Computed values

rock-salt HoAs(100) on a rock-salt MgO(100) substrate by r2SCAN+rVV10 -> minimum distance across the interface d_min 2.53 Å, interface dipole barrier 1.61 eV
rhombohedral In6WO12(0001) on an α-Mg3Sb2(0001) substrate by r2SCAN+rVV10 -> work of separation per unit area 1.21 J m-2, minimum distance across the interface d_min 1.99 Å, interface dipole barrier 0.956 eV
P42/mnm TaO2(100) on Pca21 ZrO2(210) by r2SCAN+rVV10 -> minimum distance across the interface d_min 2.00 Å, interface dipole barrier 1.65 eV
vertical MoSTe/HfNI heterostructure of monolayers by r2SCAN+rVV10 -> areal binding energy 16.6 meV/Å², interlayer separation 3.91 Å, interfacial dipole step ΔV 0.0347 eV
monolayer phosphorene on ZrN(100) by r2SCAN+rVV10 -> unrelaxed W_sep 1.45 J m-2, interface distance d 2.90 Å, contact work function 2.21 eV, shift of the vacuum level caused by the 2D overlayer 2.01 eV
Fm-3m SnTe(100) on 6H SiC(10-10) by r2SCAN+rVV10 -> work of separation per unit area 2.53 J m-2, minimum distance across the interface d_min 2.18 Å, interface dipole barrier -0.219 eV
Fm-3m HfN(100) on Fm-3m GeTe(100) by r2SCAN+rVV10 with HSE06 band edges (remark: this method failed a lab check: a barrier's change between two metals on one substrate) -> Schottky barrier Φ_n 0.129 eV, Schottky barrier Φ_p 0.152 eV
In/amorphous HfO2 interface by r2SCAN meta-GGA (remark: a learned potential made the glass; this method failed a lab check: effective work function on HfO₂) -> Φ_m,eff 4.03 eV